Computed values

Calculations on Pb_Al at the Σ7 (321)[-111] STGB in fcc Al (one Pb atom per 0.30 nm² of boundary, pulled along its normal at 0 K with the lateral lattice held, 52-site bicrystal 4.9 Å across at its narrowest with boundaries 14 Å apart, strain counted from the clean bicrystal's length) with r²SCAN (remark: not fully relaxed) yield a radius of the largest void, to the nearest nucleus (at 24% strain) of 3.2 Å and a largest lateral slip between neighbouring atoms (at 24% strain) of 2.5 Å.

With r²SCAN, we obtain for substitutional Sn solute at the (221)[1-10] Σ9 symmetric tilt grain boundary of fcc Au (one Sn atom per 0.51 nm² of boundary, pulled along its normal at 0 K with the lateral lattice held, 76-site bicrystal 5.8 Å across at its narrowest with boundaries 13 Å apart, strain counted from the clean bicrystal's length) (remark: not fully relaxed) a radius of the largest void, to the nearest nucleus (at 21% strain) of 3.4 Å and a largest lateral slip between neighbouring atoms (at 21% strain) of 4.5 Å.